First-principles data

Crystal, Symmetry, Case, Method, Remark, Result
Pt₈CaSrB₂, "P3̄1m, trigonal", "neutral Pt monovacancy (13-fold site), 36-site supercell", r2SCAN+D3(BJ), -, DOS within ~0.4 eV of E_F 0.434 states/eV per atom
HfZrCu6, Pmm2, "Au substituting for Cu (site 3 of 4), 1 in 24", DFT (r2SCAN), -, substitutional energy -0.6 eV
FeBaP, "P4/nmm, tetragonal", -, PET-OMat-S (machine-learned potential), -, second-order elastic constant C11 111.5 GPa; second-order elastic constant C12 11.61 GPa; second-order elastic constant C13 0.81 GPa; second-order elastic constant C33 1.31 GPa; second-order elastic constant C44 0.20 GPa
(001) BiSn₂Ag surface, "Cmcm, orthorhombic", 4.3 Å thick film, DFT (LDA), -, DOS within ~0.2 eV of E_F 0.460 states/eV per atom
(100) SnAlS₂ surface, "I4/mcm, tetragonal", 15.6 Å thick film, DFT (LDA), -, vacuum work function 4.2 eV
GaSF, -, "Cd substituting for Ga in a sheet, 1 in 12", BLYP, doubtful: it includes the strain energy of another functional's geometry, substitutional energy 2.5 eV
(010) CoSc₂Si₂ surface, "C2/m, monoclinic", 7.8 Å thick film, hybrid DFT (HSE06), -, vacuum work function 4.2 eV
(010) In₄PAs₃ surface, "Cm, monoclinic", 10.7 Å thick film, rMS-RPBEl, -, EA 3.9 eV
(010) HgCu₂GeSTe₃ surface, "Cm, monoclinic", 4.2 Å thick film, DFT-PBEsol, -, EA 4.4 eV
CaYAuSn, F-43m, -, r2SCAN+SOC, -, DOS within ~0.4 eV of E_F 0.349 states/eV per atom
(001) CuCo₄Se₈ surface, "F4̄3m, cubic", 14.6 Å thick film, DFT-PBEsol, -, specific surface energy 0.4 J/m²
AgPbSeF, P4/nmm, "(100) surface, 8.2 Å film", DFT-PBEsol, -, valence band maximum below the vacuum level 4.8 eV